We ran GGA-PBE on an O dopant on a N site (next to 1 Al and 3 In) in hexagonal InAl2N3 (P63mc) (1/18 substitution) (remark: doubtful) and found that its M_tot per cell is 0.440 μ_B and its largest on-site spin moment is 0.059 μ_B.

When a neutral O vacancy (3-fold site) in monoclinic MgV2O6 (magnesium metavanadate) (C2/m) (cell size N_atoms = 27) is calculated with GGA-PBEsol, the M_tot per cell is 2 μ_B and the largest on-site spin moment is 1.382 μ_B.

When neutral Al on the Sb site in rhombohedral Al2AsSb (R3m) (cell size N_atoms = 28) is calculated with HSE03 (remark: doubtful), the M_tot per cell is 0.437 μ_B and the largest on-site spin moment is 0.038 μ_B.

When a Cl dopant on an O site in tetragonal zirconia (1/16 substitution) is calculated with GGA-PBE (remark: doubtful: the run may have ended in a false, metastable or unconverged electronic or spin state), the M_tot per cell is 0.001 μ_B and the largest on-site spin moment is 0.000 μ_B.

When a neutral Zn vacancy (site 4 of 5) in monoclinic Zn5S3Se2 (Cm) (cell size N_atoms = 30) is calculated with r²SCAN (remark: doubtful: the moment doesn't fit the electron count, so bands are partly filled on this k-mesh), the M_tot per cell is 0.688 μ_B and the largest on-site spin moment is 0.121 μ_B.

We ran r²SCAN on N substituting for C (site 8 of 8) in TiSiC2 (Cm) (1 in 24) and found that its M_tot per cell is 1 μ_B and its largest on-site spin moment is 0.076 μ_B.

When an Er dopant on a Ti site in orthorhombic TiO2 (titanium dioxide) (Imma) ((100)-oriented, in-plane biaxial strain of +3%, 1 of 10 sites doped) is calculated with GGA-PBEsol, the M_tot per cell is 4 μ_B and the largest on-site spin moment is 3.093 μ_B.

We ran r²SCAN on a neutral Cd vacancy in CdP2 (Pna21) (24-atom cell) and found that its M_tot per cell is 2 μ_B and its largest on-site spin moment is 0.197 μ_B.

We ran PBEsol+U on a neutral Ti vacancy (site 2 of 2) in HfZrTi2O8 (I-4) (24-atom cell) and found that its M_tot per cell is 4 μ_B and its largest on-site spin moment is 0.571 μ_B.

When neutral Pb on the Br site in orthorhombic HPbOBr (Pnma) (cell size N_atoms = 32) is calculated with DFT-LDA (remark: doubtful: the moment doesn't fit the electron count, so bands are partly filled on this k-mesh), the M_tot per cell is 2.311 μ_B and the largest on-site spin moment is 0.386 μ_B.

We ran GGA-PBE on Se substituting for Cl (site 1 of 2) in Na4Cl3Br (Immm) (under -0.75% of biaxial strain in the (100) plane, 8.33% Se) and found that its M_tot per cell is 1 μ_B and its largest on-site spin moment is 0.339 μ_B.

When a Cd dopant on an In site in tetragonal InGa2AlAs4 (P-4m2) (1/4 substitution) is calculated with HSE (remark: doubtful), the M_tot per cell is 1 μ_B.

When Ni substituting for Fe in ScBi2FeO6 (R3) (1 in 4) is calculated with vdW-DF-C09, the M_tot per cell is 16 μ_B and the largest on-site spin moment is 3.984 μ_B.

When neutral Te on the Ge site (next to 6 Te) in trigonal SnGe2SeTe2 (P3m1) (cell size N_atoms = 24) is calculated with DFT-LDA (remark: doubtful: the moment doesn't fit the electron count, so bands are partly filled on this k-mesh), the M_tot per cell is 1.391 μ_B and the largest on-site spin moment is 0.434 μ_B.

We ran r²SCAN on a neutral Br vacancy in rock-salt lithium bromide (Fm-3m) (cell size N_atoms = 54) and found that its M_tot per cell is 1 μ_B and its largest on-site spin moment is 0.023 μ_B.

We ran GGA-PBE on a N dopant on an O site (4-fold site) in baddeleyite-type hafnium oxide (12.5% N substitution) and found that its M_tot per cell is 1 μ_B and its largest on-site spin moment is 0.566 μ_B.

When Cd substituting for Li in LiMnF3 (R-3) (1 in 8) is calculated with r²SCAN, the M_tot per cell is 0.999 μ_B and the largest on-site spin moment is 4.607 μ_B.

When an I dopant on a S site (next to 1 Pt and 2 Zr) in a sheet of ZrPtS2Se2 (25% I substitution) is calculated with HSEsol (remark: doubtful), the M_tot per cell is 0.500 μ_B and the largest on-site spin moment is 0.148 μ_B.

We ran GGA-PBEsol on a neutral O vacancy (next to 2 Ni and 1 Sb) in schafarzikite-type NiSb2O4 (cell size N_atoms = 28) (remark: not the ground state; doubtful: the moment doesn't fit the electron count, so bands are partly filled on this k-mesh) and found that its M_tot per cell is 7.72 μ_B and its largest on-site spin moment is 1.509 μ_B.

We ran rSCAN on Li substituting for Cd in CdZnTe2 (P3m1) (under -0.5% of biaxial strain in the (0001) plane, 11.1% Li) (remark: doubtful) and found that its M_tot per cell is 0.000 μ_B and its largest on-site spin moment is 0.000 μ_B.

We ran GGA-PBEsol on a neutral H vacancy in hexagonal AlSnN2H (P-6m2) (cell size N_atoms = 30) (remark: doubtful: the moment doesn't fit the electron count, so bands are partly filled on this k-mesh) and found that its M_tot per cell is 0.614 μ_B and its largest on-site spin moment is 0.019 μ_B.

When a Zn dopant on a Ga site (site 1 of 2) in monoclinic GaAl2N3 (Cm) (1/6 substitution) is calculated with GGA-PBEsol (remark: doubtful: the moment doesn't fit the electron count, so bands are partly filled on this k-mesh), the M_tot per cell is 0.554 μ_B and the largest on-site spin moment is 0.074 μ_B.

When a neutral Sc vacancy (site 2 of 3) in monoclinic Sc5AlN6 (P2/m) (cell size N_atoms = 24) is calculated with GGA-PBE (remark: doubtful: the moment doesn't fit the electron count, so bands are partly filled on this k-mesh), the M_tot per cell is 1.457 μ_B and the largest on-site spin moment is 0.531 μ_B.

When Cl substituting for S (site 4 of 8) in Cd3Zn5S8 (P3m1) (4.17% Cl) is calculated with r²SCAN (remark: doubtful: the moment doesn't fit the electron count, so bands are partly filled on this k-mesh), the M_tot per cell is 0.555 μ_B and the largest on-site spin moment is 0.042 μ_B.

When Ti substituting for Nb in rhombohedral KNbO3 (R3m) (1 in 7) is calculated with r²SCAN, the M_tot per cell is 1 μ_B and the largest on-site spin moment is 0.091 μ_B.

We ran rSCAN on a Cd dopant on a Ga site (3-fold site) in rhombohedral Ga2CS (R3m) (1/14 substitution) (remark: doubtful: the moment doesn't fit the electron count, so bands are partly filled on this k-mesh) and found that its M_tot per cell is 0.750 μ_B and its largest on-site spin moment is 0.055 μ_B.

We ran r²SCAN on a Ni dopant on a Cu site in delafossite copper indium oxide (R-3m) (1/7 substitution) and found that its M_tot per cell is 1.073 μ_B and its largest on-site spin moment is 0.999 μ_B.

We ran PBE+D3 on a Ge dopant on an As site in a sheet of BAs (boron arsenide) (1/16 substitution) (remark: doubtful) and found that its M_tot per cell is 0.500 μ_B and its largest on-site spin moment is 0.021 μ_B.

When a N dopant on an O site (site 2 of 4) in monoclinic ZrSi3O8 (C2) (1/16 substitution) is calculated with PW91, the M_tot per cell is 1 μ_B and the largest on-site spin moment is 0.530 μ_B.

When a Si dopant on a P site (site 2 of 4) in monoclinic In3Ga2P4As (Cm) (1/12 substitution) is calculated with RPBE (remark: doubtful), the M_tot per cell is 0.003 μ_B and the largest on-site spin moment is 0.000 μ_B.

When a neutral Cd vacancy (site 2 of 2) in MgCd2ZnO4 (R3m) (32-atom cell) is calculated with GGA-PBEsol (remark: doubtful: the moment doesn't fit the electron count, so bands are partly filled on this k-mesh), the M_tot per cell is 1.858 μ_B and the largest on-site spin moment is 0.330 μ_B.

When a neutral Sb vacancy (next to 3 S and 3 Te) in a sheet of SnSb2S2Te2 (supercell of 28 atoms at an in-plane biaxial strain of -0.5%) is calculated with GGA-PBEsol (remark: doubtful: the moment doesn't fit the electron count, so bands are partly filled on this k-mesh), the M_tot per cell is 0.520 μ_B and the largest on-site spin moment is 0.028 μ_B.